Calculated properties

compound & symmetry & method & Fermi-level DOS projected onto Zr 4d orbitals (per eV per Zr atom) & Fermi-level DOS projected onto Rh 4d orbitals (per eV per Rh atom) & Fermi-level DOS projected onto P 3p orbitals (per eV per P atom) \\
\hline
Zr₄Rh₁₂P & Im-3m, #229 & r2SCAN & 0.35 & 0.85 & 0.067 \\